| Compound | Case | Functional | Remark | Largest depth attained by Br along the inward normal from the uppermost host atom (negative above it) [Å] | Minimum projectile–F distance along the trajectory [Å] | Minimum projectile–H distance along the trajectory [Å] | Minimum projectile–N distance along the trajectory [Å] | Minimum projectile–Si distance along the trajectory [Å] | max. recoil energy (target Si atoms) [eV] |
|---|---|---|---|---|---|---|---|---|---|
| a-Si3N4 with F and NH (rearranged structure) | one impact of a neutral 25 eV Br atom, normal incidence, impact parameter 1.77 Å to H (0.7 Å above the top) and 1.30 Å to N (at the top), slab at 0 K | r2SCAN molecular dynamics | one trajectory, not a mean; a learned potential made the glass | 0.84 | 2.71 | 1.99 | 1.86 | 1.77 | 5.03 |